crystal	space group	case	theory	remark	result
Ga4C	R-3m	-	DFT (PBE)	-	density of states within about 0.4 eV of the Fermi level 0.288 states/eV per atom
Ga2AsSb	P3m1	S substituting for As, 25% S	DFT-LDA	-	density of states within about 0.4 eV of the Fermi level 0.204 states/eV per atom
PdNb2O3S3	Cm	point defect O_i×, 27-atom host supercell	DFT-LDA	-	density of states within about 0.4 eV of the Fermi level 0.129 states/eV per atom
TaMoN	P4/nmm	-	DFT (PBE)	-	density of states within about 0.4 eV of the Fermi level 0.289 states/eV per atom
KLaRuO4	I4mm	point defect N_O (next to 1 Ru), 25% N doping, +3% biaxial strain in the (001) plane	DFT (PBE)	-	density of states within about 0.4 eV of the Fermi level 0.816 states/eV per atom
NbMoTe4	P-6m2	neutral Mo interstitial, 24-atom cell	vdW-DF-cx	doubtful	density of states within about 0.4 eV of the Fermi level 0.356 states/eV per atom
SiSn	P1	P substituting for Si (site 4 of 4), 1 in 16	rVV10	doubtful	density of states within about 0.4 eV of the Fermi level 0.163 states/eV per atom
VMo3Te4S4	Pm	-	r2SCAN+rVV10+SOC	-	density of states within about 0.4 eV of the Fermi level 0.355 states/eV per atom
Mg3As2P4	P-43m	-	DFT (PBE)	-	density of states within about 0.4 eV of the Fermi level 0.279 states/eV per atom
CsO2	I4/mmm	S substituting for O, under -2% of biaxial strain in the (001) plane, 1 in 16	BLYP	-	density of states within about 0.4 eV of the Fermi level 1.147 states/eV per atom
Sr2FeO3Cl	P4/nmm	-	DFT (PBEsol)	doubtful	density of states within about 0.4 eV of the Fermi level 0.281 states/eV per atom; spin polarisation near the Fermi level -57.49 %
NbWSSe3	P3m1	point defect Bi_Se (site 2 of 3), doped with 16.7% bismuth	DFT-LDA	doubtful	density of states within about 0.4 eV of the Fermi level 0.527 states/eV per atom